Simulation summary

Task: estimate the HSE06 result for Ca$_2$ZrPt$_3$Ge$_4$ (No. 115).
Answer: B$_0$ 110 GPa

Q: What does N12 give for Hf$_2$IrAl$_3$ (No. 194)?
A: The density of states N(E) averaged over approximately E$_F$ ± 0.4 eV is 0.842 states/eV per atom.

Q: What does r2SCAN give for a (110)-oriented Rh$_5$Pt$_3$ surface (No. 123) (slab thickness = 7.7 Å)?
A: The work function is 5.4 eV.

Task: estimate the PBEsol result for a (101)-oriented NbSn$_2$ surface (No. 140) (slab thickness = 8.6 Å).
Answer: density of states N(E) averaged over approximately E$_F$ ± 0.2 eV 0.652 states/eV per atom